DFT results

DFT (r2SCAN) gives a Ga atom (bonded to 4 O; 3.78 Å from the defect) at an O vacancy (charge 0; the missing O was bonded to 1 Ga and 2 Zn; nearest metals Ga at 1.4 Å, Zn at 1.8 Å, Ga at 2.9 Å, Zn at 3.1 Å and Ga at 3.8 Å) in low-density amorphous structure of InGaZnO4 at 5.53 grams per cubic centimetre (remark: such values missed their lab check; a learned potential made the glass) a ⁷¹Ga NMR quadrupolar coupling parameter C_Q of -18.6 MHz and an EFG asymmetry parameter η of 0.29.
r²SCAN with semicore states gives a Ga atom (bonded to 4 O at 1.82 to 1.94 Å) in a-InGaZnO (In:Ga:Zn = 2:1:1) (defect-free, quenched sample 2) (remark: such values missed their lab check; a learned potential made the glass) a ⁷¹Ga NMR quadrupolar coupling parameter C_Q of 19.6 MHz.
LAK on r²SCAN geometries gives a Ga atom (bonded to 4 O; 3.03 Å from the defect) at interstitial H (charge -1; as H on metal; nearest metals Ga at 1.5 Å, Ga at 3.0 Å, Ga at 3.1 Å, Ga at 3.1 Å and Ga at 3.2 Å) in Ga2O3 in the amorphous phase (remark: such values missed their lab check; a learned potential made the glass; usually not the lowest form at this charge) a ⁷¹Ga NMR quadrupolar coupling parameter C_Q of -25.9 MHz.
HSE06 on r²SCAN geometries predicts that a Ga atom (bonded to 4 O; 3.40 Å from the defect) at an O vacancy (charge 0; the missing O was bonded to 1 In and 2 Ga; nearest metals In at 1.5 Å, Ga at 1.8 Å, Ga at 2.5 Å, Ga at 3.4 Å and Ga at 3.7 Å) in amorphous ternary oxide containing indium and gallium in a mole ratio of 1 to 5 (remark: such values missed their lab check; a learned potential made the glass) has a ⁷¹Ga NMR quadrupolar coupling parameter C_Q of 17.7 MHz.
DFT (r2SCAN) predicts that a Ga atom (bonded to 4 O at 1.82 to 1.92 Å) in amorphous In-Ga-Zn oxide (In:Ga:Zn = 2:2:1) (defect-free, quenched sample 7) (remark: such values missed their lab check; a learned potential made the glass) has a ⁷¹Ga NMR quadrupolar coupling parameter C_Q of -25.6 MHz and an EFG asymmetry parameter η of 0.18.
LAK on r²SCAN geometries gives a Ga atom (bonded to 4 O; 2.91 Å from the defect) at interstitial H (charge +1; as a hydroxyl; nearest metals In at 2.5 Å, In at 2.6 Å, Zn at 2.7 Å, In at 2.8 Å and Zn at 2.8 Å) in a-InGaZnO (In:Ga:Zn = 1:1:2) (remark: such values missed their lab check; a learned potential made the glass; the sign means little, as η is near 1) a ⁷¹Ga NMR quadrupolar coupling parameter C_Q of 13.2 MHz.
LAK on r²SCAN geometries gives a Ga atom (bonded to 5 O at 1.89 to 2.13 Å) in amorphous ternary oxide containing gallium and zinc in a mole ratio of 5 to 1 (defect-free, quenched sample 1) (remark: such values missed their lab check; a learned potential made the glass) a ⁷¹Ga NMR quadrupolar coupling parameter C_Q of -17.8 MHz.
DFT (r2SCAN) predicts that a Ga atom (with a share of the trapped electrons; neighbours O at 1.84, 1.89 and 2.01 Å; nearest metal Ga at 2.42 Å; 2.49 Å from the defect) at an O vacancy holding one H (charge -1; as H on metal; the missing O was bonded to 3 Ga; nearest metals Ga at 1.8 Å, Ga at 2.4 Å, Ga at 2.5 Å, Ga at 2.6 Å and Zn at 3.0 Å) in amorphous ternary oxide containing gallium and zinc in a mole ratio of 2 to 1 (remark: such values missed their lab check; a learned potential made the glass; metals trap two of the electrons, and in HSE06 such forms are almost never as stable as charge +1) has a ⁷¹Ga NMR quadrupolar coupling parameter C_Q of -31.3 MHz and an EFG asymmetry parameter η of 0.65.
r²SCAN with semicore states predicts that a Ga atom (bonded to 5 O at 1.88 to 1.97 Å) in a-InGaZnO (In:Ga:Zn = 1:3:2) (defect-free, quenched sample 5) (remark: such values missed their lab check; a learned potential made the glass) has a ⁷¹Ga NMR quadrupolar coupling parameter C_Q of 12.5 MHz.
DFT (r2SCAN) gives a Ga atom (bonded to 4 O at 1.79 to 1.86 Å) in a-InGaZnO (In:Ga:Zn = 3:2:1) (defect-free, quenched sample 2) (remark: such values missed their lab check; a learned potential made the glass; the sign means little, as η is near 1) a ⁷¹Ga NMR quadrupolar coupling parameter C_Q of 13.5 MHz and an EFG asymmetry parameter η of 0.96.
r²SCAN with semicore states gives a Ga atom (bonded to 4 O at 1.81 to 1.88 Å) (the lower in coupling of 2 such) in amorphous ternary oxide containing gallium and zinc in a mole ratio of 1 to 2 (defect-free, quenched sample 1) (remark: such values missed their lab check; a learned potential made the glass) a ⁷¹Ga NMR quadrupolar coupling parameter C_Q of 12.1 MHz.
LAK on r²SCAN geometries predicts that a Ga atom (bonded to 4 O; 3.74 Å from the defect) at an O vacancy (charge 0; the missing O was bonded to 1 In and 2 Ga; nearest metals Ga at 1.2 Å, In at 1.9 Å, Ga at 2.1 Å, Ga at 3.3 Å and Zn at 3.4 Å) in a-InGaZnO (In:Ga:Zn = 2:1:2) (remark: such values missed their lab check; a learned potential made the glass; it may ionize in a larger cell) has a ⁷¹Ga NMR quadrupolar coupling parameter C_Q of -18.4 MHz.